| Crystal | Case | Theory | Intrinsic atomic orbital charge on Ba [e] | Intrinsic atomic orbital charge on the L-tartrate ligand [e] | Mean intrinsic atomic orbital charge per water ligand [e] | Intrinsic atomic orbital charge on the hydroxide ligand [e] | Intrinsic atomic orbital charge on the most positive H [e] |
|---|---|---|---|---|---|---|---|
| [Ba(C₄H₄O₆)(OH)(H₂O)₅]⁻ anion in water | distorted dodecahedral, singlet, ligand bound by 2 carboxyl O, protonated at alcohol O ×2; ligand, in any protonation state: L-tartrate | ωB97M-V/SMD//B3LYP-D4 with no outer waters | 1.83 | -1.73 | -0.05 | -0.82 | 0.423 |